amorphous SiO<sub>2</sub> with 4.1 OH/nm², reaction O-H* + HfCl4 → O-HfCl3* + HCl at a full inhibitor layer of trimethoxy(phenyl)silane (bound by SiPh(OMe)3 + H* → SiC8H11O2* + CH4O; 2.1 per nm²), at a gas pressure of 10 Pa, in a 1.45 nm² simulation cell
functional: transition-state theory on optB88-vdW//r²SCAN+rVV10
remark: not checked against measurements; one patch of a glass that a learned potential made; the slab has a lower form; with estimated vibrations
log10 of the site-normalised net rate (s⁻¹) at 150 °C, parallel reactions not considered: 4.1
log10 of the site-normalised net rate (s⁻¹) at 250 °C, parallel reactions not considered: 4.1
log10 of the site-normalised net rate (s⁻¹) at 350 °C, parallel reactions not considered: 3.9